Calculated properties

r2SCAN+rVV10 predicts that RbKAl2Br8 in R-3 has an average partial charge on rubidium by Bader partitioning of 0.89 e, an average partial charge on potassium by Bader partitioning of 0.87 e, an average partial charge on aluminum by Bader partitioning of 2.36 e and an average partial charge on bromine by Bader partitioning of -0.81 e.